r²SCAN run on CdHgSSe [Pmm2, #25], neutral Se vacancy, 32-atom cell, from the pure elements (remark: doubtful: it includes the strain energy of another functional's geometry) finished: E_form = 1.97 eV